When the band of the umbrella of SiH3 bonded to O (one mode per cell) at the reacting site after the step O-H* + SiH3(NiPr2) → O-SiH3* + HNiPr2 on α-cristobalite SiO2(101) with a single-silanol density of 4.9 nm⁻² (lateral cell size 1.6 nm²) is calculated with rev-vdW-DF2 (remark: not checked against measurements; the product may have lower forms), the absolute IR intensity A per cell (E-field perpendicular to the surface) is 250 km/mol. We ran rev-vdW-DF2 on the band of the Ge-H stretch of GeH bonded to three Ge (2 modes per cell) at the reacting site after the step PH3(g) → PH2* + H* (at two bonded surface atoms (bare Ge and bare Ge)) on (110)-oriented germanium with hydrogen surface termination outside the reaction site (lateral cell size 1.4 nm²) (remark: not checked against measurements; the product may have lower forms) and found that its absolute IR intensity A per cell (E-field perpendicular to the surface) is 22 km/mol. We ran PBEsol on the band of the umbrella of CH3 bonded to C (mixed with the wag of CH2 bonded to C and N; 4 modes per cell) at the reacting site after the step N-H* + Hf(NEtMe)4 → N-Hf(NEtMe)3* + HNEtMe on β-Si3N4(0001) (NH2: 6.0 nm⁻², NH: 6.0 nm⁻²) (lateral cell size 1.5 nm²) (remark: not checked against measurements; the product may have lower forms; rough, from few k-points) and found that its in-plane infrared intensity Ix + Iy per cell is 44 km/mol. We ran rev-vdW-DF2 on the band of the skeletal bend at S bonded to C and two Hf (mixed with the skeletal bend at Hf bonded to six O and S; skeletal bend at CH2 bonded to C and S; one mode per cell) at the reacting site after the step OH* + EtSH → SEt* + H2O on HfO2(-111) (monoclinic, hydroxylated, terminal OH 2.3/nm², bridging OH 2.3/nm²) (lateral cell size 1.3 nm²) (remark: not checked against measurements; the product may have lower forms) and found that its absolute IR intensity A per cell (E-field perpendicular to the surface) is 0.4 km/mol. When the band of the antisymmetric Si-Cl stretch of Cl bonded to Si (one mode per cell) at the reacting site after the step SiH2Cl2(g) → SiHCl2* + H* (at neighbouring atoms of two dimers in one row (bare Ge and bare Ge)) on clean Si(001)-(2×1) surface (lateral cell size 2.4 nm²) is calculated with rev-vdW-DF2 (remark: not checked against measurements; the product may have lower forms), the absolute IR intensity A per cell (E-field perpendicular to the surface) is 15 km/mol. We ran PBEsol on the band of the up-and-down vibration of H bonded to three Ru (mixed with the rock of CH3 bonded to O; one mode per cell) at the reacting site before the step OMe* + H* → MeOH (earlier: MeOH dissociates at a bond to H) on Ru(0001) (clean) (lateral cell size 1.0 nm²) (remark: not checked against measurements) and found that its absolute IR intensity A per cell (E-field perpendicular to the surface) is 0.2 km/mol. When the band of the bend of SiH bonded to two Ge and Si (2 modes per cell) at the reacting site after the step SiH4(g) → SiH3* + H* (at the two atoms of one dimer (bare Si and bare Si)) on clean Si0.25Ge0.75(001)-2×1 (2.5 nm² cell) is calculated with PBEsol (remark: not checked against measurements; the product may have lower forms; rough, from few k-points), the in-plane infrared intensity Ix + Iy per cell is 760 km/mol. We ran r2SCAN+rVV10 on the band of the skeletal bend at Zr bonded to seven O (mixed with the skeletal bend at Mo bonded to Cl and four O; 3 modes per cell) at the reacting site after the step O-H* + MoO2Cl2 → O-MoO2Cl* + HCl on hydroxylated (-111) surface of monoclinic ZrO2 with 4.5 bridging OH groups per nm² (lateral cell size 1.3 nm²) (remark: not checked against measurements; the product may have lower forms; less sure, as it couples to atoms that were held) and found that its absolute IR intensity A per cell (E-field perpendicular to the surface) is 17 km/mol.